DFT results

Within r2SCAN, ScHf2Zr4 in R-3m, rhombohedral is found to have a cell parameter a of 3.231 Å, a unit-cell parameter c of 54.21 Å, a mass density of 7.792 g/cm^3, a mean nearest-neighbor separation of 3.148 Å and a min. internuclear distance of 3.134 Å.